When the reaction [C6H5S]* + Mo(CO)6 → [C6H5S]Mo(CO)5* + CO at a full inhibitor layer of benzenethiol (bound by PhSH + OH* → C6H5S* + H2O; 2.7 per nm²), less one molecule per cell, on OH-terminated amorphous Al2O3 (7.2 OH nm⁻²) (supercell area 1.11 nm², p_gas = 10 Pa) is calculated with transition-state theory on HSE06-D3(BJ)//r²SCAN+rVV10 (remark: not checked against measurements; one patch of a glass that a learned potential made; the slab has a lower form; with estimated vibrations), the log10(r_net / s⁻¹) per site at 150 °C, competing reactions neglected is -4.9, the log10(r_net / s⁻¹) per site at 250 °C, competing reactions neglected is -4.1 and the log10(r_net / s⁻¹) per site at 350 °C, competing reactions neglected is -3.5. We ran LAK on r²SCAN geometries on an O atom (bonded to 2 Ga and 1 Zn; 3.05 Å from the defect) at an O vacancy (charge +2; the missing O was bonded to 1 Ga and 3 Zn; nearest metals Zn at 2.0 Å, Zn at 2.3 Å, Zn at 2.5 Å, Ga at 3.2 Å and Ga at 3.2 Å) in gallium zinc oxide (amorphous, 1 Ga per 1 Zn) (remark: such values missed their lab check; a learned potential made the glass; includes a lasting rearrangement of the glass) and found that its nuclear quadrupole coupling constant C_Q of ¹⁷O is 4.71 MHz. When interstitial Re in diamond cubic Si (Fd-3m) (charge -1, spin 1, about Td symmetry) is calculated with PBEsol on HSE06 geometries (remark: sensitive to the k-mesh), the combined contribution of all rhenium atoms to the net spin magnetisation is 0.30 electrons and the combined contribution of all silicon atoms to the net spin magnetisation is 1.70 electrons. We ran r²SCAN+rVV10 on the reaction GeH4(g) → GeH3* + H* (dissociative adsorption) at the two atoms of one dimer (bare Si and bare Si) on clean Si(001)-2×1 with one C atom at the nearest top-layer site of the same type, not bonded to the site (2.36 nm² surface cell) and found that its zero-point vibrational contribution to the activation energy out of the adsorbed precursor state is -0.02 eV, its ΔZPE of the transition state relative to the separated reactants is 0.00 eV, its ΔE_ZPE of adsorption, prior to reaction is 0.03 eV and its ΔZPE of reaction (separated reactants → product) is 0.06 eV. We ran PBEsol ΔSCF on HSE06 geometries on an O atom (bonded to 2 Si at 1.62 Å with an angle of 147°; 3.4 Å from the defect's centre; 2.5 Å into the amorphous SiO2 from the Si/SiO2 interface at the channel's upper face) at a Si dangling bond (backed by two Si and one O) with added CH3 (charge 0; 0.2 Å into the amorphous SiO2 from the Si/SiO2 interface at the channel's upper face) in a stack of HfO2/SiO2/Si(001) (remark: atoms' shifts narrowly missed their lab check; one small model of the interface) and found that its EB(O 1s, with defect) − EB(O 1s, same atom without defect) is 0.01 eV, its initial-state component of the O 1s CLS vs. the same atom in the defect-free cell is 0.08 eV and its final-state contribution to the O 1s core-level shift relative to the same atom without the defect is -0.07 eV. We ran r²SCAN+rVV10 on the reaction Hf(NMe2)4 → C8H23HfN4* + H* (by C-H scission; Hf(NMe2)4 = tetrakis(dimethylamido)hafnium) at a full inhibitor layer of diethyl sulfide (bound by Et2S → C2H5S* + C2H5*; 2.7 per nm²), less one molecule per cell, on bare W(110) surface (1.48 nm² supercell) (remark: not checked against measurements; an unconfirmed saddle; the inhibitors move aside, over an unknown barrier) and found that its apparent barrier (transition state vs. separated reactants) is -0.41 eV, its ΔE‡ (from the adsorbed state) is 0.57 eV and its ΔE‡ shift of the TS level by the inhibitor (inhibited − uninhibited, best site on each) is 3.21 eV. When SiHMe3 adsorbed on β-Si3N4(0001) with 6.0 OH and 6.0 NH per nm² (coverage 0.67 × 10¹⁴ cm⁻², molecular state) is calculated with r²SCAN+rVV10 (remark: the surface is metastable, as it has a lower form), the net QTAIM charge of the adsorbate is 0.03 e and the ΔE_vac on adsorption is -0.26 eV. We ran transition-state theory on r²SCAN+rVV10 on H2 adsorbed on amorphous Ta2O5 with 4.7 OH per nm², carrying the product of O-H* + Ru(dmbd)(CO)3 → O-Ru(CO)3(dmbd·H)* (supercell area 1.27 nm², p_gas = 10 Pa) (remark: not checked against measurements; one patch of a glass that a learned potential made; the precursor's own reaction is doubtful; the slab has a lower form) and found that its log₁₀ of the equilibrium fractional surface coverage of the undissociated molecule at 250 °C, reactions excluded is -7.2. We ran HSE06 on r²SCAN geometries on an O atom (bonded to 2 In and 2 Zn; 3.10 Å from the defect) at interstitial H (charge -1; as H on metal; nearest metals Zn at 1.6 Å, Zn at 1.7 Å, Zn at 3.0 Å, Ga at 3.1 Å and Zn at 3.2 Å) in amorphous InGaZnO4 (remark: such values missed their lab check; a learned potential made the glass; usually not the lowest form at this charge) and found that its nuclear quadrupole coupling constant C_Q of ¹⁷O is -3.21 MHz. When the gas-phase reaction MoF4(OH) → MoF3(OH) + F is calculated with a collision-limit estimate on CCSD(T)//PBE0-D3(BJ) (remark: not checked against measurements), the common logarithm of an upper bound on the high-pressure-limit rate constant in s⁻¹ at 200 °C is -28.0, the common logarithm of an upper bound on the high-pressure-limit rate constant in s⁻¹ at 300 °C is -20.0 and the common logarithm of an upper bound on the high-pressure-limit rate constant in s⁻¹ at 400 °C is -14.4. When a Zn atom (bonded to 4 O; 3.35 Å from the defect) at interstitial H (charge -1; as H on metal; nearest metals Zn at 1.6 Å, Zn at 1.7 Å, In at 2.9 Å, In at 3.1 Å and Zn at 3.3 Å) in amorphous In-Ga-Zn-O (In:Ga:Zn = 2:1:3) is calculated with HSE06 on r²SCAN geometries (remark: such values missed their lab check; a learned potential made the glass; usually not the lowest form at this charge), the ⁶⁷Zn NMR quadrupolar coupling parameter C_Q is 35.6 MHz. We ran transition-state theory on rev-vdW-DF2//r²SCAN+rVV10 on the reaction MoO2Cl2 → MoO2Cl* + Cl* at a full inhibitor layer of trichloro(propyl)silane (bound by Si(nPr)Cl3 → SiC3H7* + 3 Cl*; 2.0 per nm²), less one molecule per cell, on bare Mo(110) surface (supercell area 1.54 nm², p_gas = 10 Pa) (remark: not checked against measurements; an unconfirmed saddle; the inhibitors move aside, over an unknown barrier; the reference layer relaxed to a lower form; with estimated vibrations) and found that its Arrhenius activation energy of the surface reaction starting from the adsorbed state at 400 °C is 0.15 eV, its log10 of the surface reaction rate constant relative to the adsorbed state, k in s⁻¹, T = 400 °C is 12.1, its log10 of the back-reaction rate constant in s⁻¹ at 400 °C is 10.2 and its log10 of forward reaction events per site per second at 400 °C, disregarding the reverse reaction is 4.2. When a neutral Si atom on Ge's site in clean Ge(001)-(2×1) surface, εxx = εyy = −3.0% (1.20 nm² surface cell) is calculated with r²SCAN+rVV10 (remark: this method missed its lab check), the ΔE(9→6), negative when favorable is 0.00 eV. When the gas-phase reaction Sb(NEtMe)3 → Sb(NEtMe)2 + NEtMe is calculated with a collision-limit estimate on r²SCAN-D4//PBE0-D3(BJ) (remark: not checked against measurements), the common logarithm of an upper bound on the high-pressure-limit rate constant in s⁻¹ at 200 °C is -1.3, the common logarithm of an upper bound on the high-pressure-limit rate constant in s⁻¹ at 300 °C is 2.6 and the common logarithm of an upper bound on the high-pressure-limit rate constant in s⁻¹ at 400 °C is 5.3. When the reaction [C6H6N]* + Ru(tmm)(CO)3 → [C6H6N]Ru(tmm)(CO)2* + CO (Ru(tmm)(CO)3 = tricarbonyl(trimethylenemethane)ruthenium) at a full inhibitor layer of aniline (bound by aniline → C6H6N* + H*; 1.4 per nm²), less one molecule per cell, on dried amorphous SiO2 surface exposing strained Si sites (free OH density 1.4 nm⁻²) (supercell area 1.45 nm², p_gas = 10 Pa) is calculated with transition-state theory on ωB97M-V//r²SCAN+rVV10 (remark: not checked against measurements; an unconfirmed saddle; one patch of a glass that a learned potential made; the slab has a lower form; with estimated vibrations), the log10 of the surface reaction rate constant relative to the adsorbed state, k in s⁻¹, T = 250 °C is -5.5. We ran transition-state theory on RPBE with r²SCAN+rVV10's prefactor on Al/Al(2 ML)/Ru(0001) (single adatom, pseudomorphic film) (remark: not checked against measurements; the adatom is metastable, as it's lower once it enters or rearranges the surface; the added element's arrangement is assumed) and found that its site-to-site jump frequency per path along the easiest direction at 25 °C is 1.7e+11 s⁻¹.